Simulation summary

crystal & case & theory & remark & result \\
\hline
InGaZnO4 quenched into the amorphous state at 270 K ps⁻¹ & O atom (bonded to 2 Ga and 1 Zn; 2.97 Å from the defect) at an O vacancy holding one H (charge +1; as H on metal; the missing O was bonded to 1 Ga and 3 Zn; nearest metals Ga at 1.8 Å, Zn at 2.1 Å, Zn at 2.3 Å, Zn at 2.8 Å and Zn at 2.9 Å) & r²SCAN & such values missed their lab check; a learned potential made the glass & ¹⁷O quadrupolar coupling constant C_Q 4.78 MHz; asymmetry ηQ of the quadrupole coupling tensor 0.58 \\
In-Ga-Zn oxide (amorphous, 3:1:2 metal atomic ratio) & O atom (bonded to 2 In, 1 Ga and 1 Zn; 3.75 Å from the defect) at interstitial H (charge -1; as a hydroxyl; nearest metals Zn at 2.3 Å, Zn at 2.5 Å, In at 2.8 Å, In at 2.8 Å and Zn at 2.9 Å) & LAK on r²SCAN geometries & such values missed their lab check; a learned potential made the glass; it may ionize in a larger cell; metals trap two of the electrons, and in HSE06 such forms are almost never as stable as charge +1 & ¹⁷O quadrupolar coupling constant C_Q 1.95 MHz \\
amorphous InGaO_x (In/Ga = 3/1) & O atom (bonded to 4 In; 3.80 Å from the defect) at interstitial H (charge +1; as a hydroxyl; nearest metals In at 2.5 Å, In at 2.7 Å, In at 2.7 Å, In at 2.9 Å and In at 3.0 Å) & LAK on r²SCAN geometries & such values missed their lab check; a learned potential made the glass; includes a lasting rearrangement of the glass & ¹⁷O quadrupolar coupling constant C_Q -2.09 MHz \\
amorphous In-Ga oxide (In:Ga = 1:5) & O atom (bonded to 3 Ga at 1.86 to 1.93 Å) (the higher in coupling of 2 such), defect-free, quenched sample 1 & LAK on r²SCAN geometries & such values missed their lab check; a learned potential made the glass & ¹⁷O quadrupolar coupling constant C_Q 5.70 MHz \\
amorphous InZnO_x (In/Zn = 1/3) & O atom (bonded to 1 In and 3 Zn; 2.81 Å from the defect) at an O vacancy holding one H (charge -1; as H on metal; the missing O was bonded to 1 In and 3 Zn; nearest metals Zn at 1.5 Å, Zn at 1.7 Å, Zn at 1.8 Å, Zn at 2.6 Å and Zn at 2.9 Å) & r²SCAN & such values missed their lab check; a learned potential made the glass; metals trap two of the electrons, and in HSE06 such forms are almost never as stable as charge +1 & ¹⁷O quadrupolar coupling constant C_Q -1.41 MHz; asymmetry ηQ of the quadrupole coupling tensor 0.67 \\
In-Ga-Zn oxide (amorphous, 1:3:6 metal atomic ratio) & O atom (bonded to 1 Ga and 2 Zn at 1.81 to 1.96 Å), sample 4, generated by quenching, no defect introduced & HSE06 on r²SCAN geometries & such values missed their lab check; a learned potential made the glass & ¹⁷O quadrupolar coupling constant C_Q 5.00 MHz \\
In-Ga-Zn oxide (amorphous, 2:1:1 metal atomic ratio) & O atom (bonded to 2 In and 1 Zn at 1.98 to 2.09 Å), sample 2, generated by quenching, no defect introduced & LAK on r²SCAN geometries & such values missed their lab check; a learned potential made the glass & ¹⁷O quadrupolar coupling constant C_Q 3.56 MHz \\
Ga2O3 with an amorphous structure & O atom (bonded to 3 Ga at 1.85 to 1.89 Å), sample 4, generated by quenching, no defect introduced & HSE06 on r²SCAN geometries & such values missed their lab check; a learned potential made the glass & ¹⁷O quadrupolar coupling constant C_Q 5.64 MHz \\